Computed values

* BeCu₂Br₄ [I-42m]: r²SCAN atomic volume 24 Å³ per atom
* GaAl₅N₄P₂ [P3m1]: WC (remark: doubtful: it includes the strain energy of another functional's geometry) formation energy from the elements -0.8 eV atom⁻¹